DFT results

Calculations on Y₂O₂Se in P3̄m1 with PBEsol yield a formation energy of -3.2 eV/atom.
With LDA, we obtain for Cu₃Rh₂Pt in P3m1 a formation energy of 0.0 eV/atom.
With PET-OMAD-S (machine-learned potential), we obtain for chalcopyrite BeGeN₂ a formation energy of -0.8 eV/atom.
With LDA, we obtain for Ti₂Ru₃Bi₂ in R3m (remark: doubtful: it includes the strain energy of another functional's geometry) a formation energy of -0.2 eV/atom.
Calculations on MgV₄AlC₂ in P6̄m2 with r2SCAN yield a formation energy of -0.5 eV/atom.
With r2SCAN, we obtain for Sc₃Pd₂Cu in P4/mmm a formation energy of -0.7 eV/atom.
With r2SCAN, we obtain for Mg₄Ag₃Ga in P4/mmm a formation energy of -0.2 eV/atom.
With HSE06, we obtain for Hf₄Ge₄SeS₃ in I4mm a formation energy of -1.1 eV/atom.
With AM05, we obtain for Ga₃SnCN₃ in Pm (remark: doubtful: it includes the strain energy of another functional's geometry) a formation energy of -0.2 eV/atom.
Calculations on InSbS₃ in Cmc2₁ with MS1 (remark: doubtful: it includes the strain energy of another functional's geometry) yield a formation energy of -0.3 eV/atom.
With LDA, we obtain for Cs₂TeCl₄Br₂ in I4/mmm (remark: doubtful: it includes the strain energy of another functional's geometry) a formation energy of -1.5 eV/atom.
Calculations on CePdP in P6₃/mmc with r2SCAN yield a formation energy of -1.4 eV/atom.
With HSE06, we obtain for KTlH₂F₄ in I422 a formation energy of -2.1 eV/atom.
With LDA, we obtain for Cu₃P₂ in P4̄m2 (remark: doubtful: it includes the strain energy of another functional's geometry) a formation energy of 0.0 eV/atom.
With MACE-MPA-0 (machine-learned potential), we obtain for ZrTiPd in P4/nmm a formation energy of -0.5 eV/atom.
Calculations on Mg2TiGeO6 in C2/m with SCAN+rVV10 yield a formation energy of -2.8 eV/atom.
With r2SCAN, we obtain for Ca₄GeS₅ in I4 a formation energy of -2.0 eV/atom.
With r2SCAN, we obtain for TaSi₄C₄Sn in P3m1 a formation energy of 0.1 eV/atom.
With r2SCAN, we obtain for IrPt₂Fe in Pmmm (remark: not the ground state; doubtful) a formation energy of -0.1 eV/atom.
Calculations on CsRbH2Cl4 in I422 with PBEsol+D3 yield a formation energy of -1.5 eV/atom.
With PBEsol, we obtain for GaB4As2P2Sb in P1 a formation energy of -0.1 eV/atom.
With LDA, we obtain for Y₃Ru₂Pt in P4/mmm (remark: doubtful: it includes the strain energy of another functional's geometry) a formation energy of -0.6 eV/atom.
With r2SCAN, we obtain for AgSbSe in Pnma a formation energy of -0.1 eV/atom.
Calculations on Ti₂RhSi₂ in P4/mbm with PET-OMat-S (machine-learned potential) yield a formation energy of -0.9 eV/atom.